Simulation summary

At the r2SCAN meta-GGA level, scandium tantalum vanadium oxide (Sc6TaVO2) (space group Fm-3m, No. 225) shows a formation energy from the elements of -1.2 eV atom⁻¹.
According to DFT (PBEsol), Cd4SSe2Te (space group P-4m2, No. 115) has a formation energy from the elements of -0.5 eV atom⁻¹.
At the LAK level, LuAuTe2 (space group R-3m) (remark: doubtful: it includes the strain energy of another functional's geometry) shows a formation energy from the elements of -0.9 eV atom⁻¹.
According to PET-OMAD-S (machine-learned potential), scandium gallium aluminum antimonide (ScGa4AlSb6) (space group P3m1, No. 156) has a formation energy from the elements of -0.1 eV atom⁻¹.
According to HSE06 hybrid DFT, Pb4Cd2S3Se3 (space group C2/m, No. 12) has a formation energy from the elements of -0.6 eV atom⁻¹.
According to HSE06 hybrid DFT, vanadium silicide (V5Si) (space group R-3m, No. 166) has a formation energy from the elements of -0.2 eV atom⁻¹.
At the PET-MAD-S 1.6+D3(BJ) (machine-learned potential) level, Au3TaSSe3 (space group R3m, No. 160) shows a formation energy from the elements of -0.4 eV atom⁻¹.
At the DFT-LDA level, MgPtIn intermetallic (space group I4mm, No. 107) (remark: doubtful: it includes the strain energy of another functional's geometry) shows a formation energy from the elements of -0.5 eV atom⁻¹.
According to HSE06 hybrid DFT, Mn6AlGaN2 (space group Fm-3m) (remark: doubtful) has a formation energy from the elements of -0.2 eV atom⁻¹.
According to DFT (PBEsol), Ca2Rh3 (space group Immm) has a formation energy from the elements of -0.3 eV atom⁻¹.
At the PET-MAD-S 1.6 (machine-learned potential) level, Au2PtZn4 intermetallic (space group R-3m, No. 166) shows a formation energy from the elements of -0.3 eV atom⁻¹.
According to MACE-MPA-0 (machine-learned potential), Ga5SbAs4 (space group I-4, No. 82) has a formation energy from the elements of -0.3 eV atom⁻¹.
According to r2SCAN meta-GGA, Hf2RhNiCu2Al2 (space group P-4m2) has a formation energy from the elements of -0.6 eV atom⁻¹.
According to PBEsol+SOC, Sn2GeSi7 (space group R3m, No. 160) (remark: doubtful: it includes the strain energy of another functional's geometry) has a formation energy from the elements of 0.1 eV atom⁻¹.
According to rev-vdW-DF2, molybdenum zirconium nitride (Mo2ZrN) (space group Cmmm, No. 65) (remark: doubtful: it includes the strain energy of another functional's geometry) has a formation energy from the elements of -0.5 eV atom⁻¹.
At the vdW-DF-cx level, ZrNbAl4 (space group P6/mmm) shows a formation energy from the elements of -0.3 eV atom⁻¹.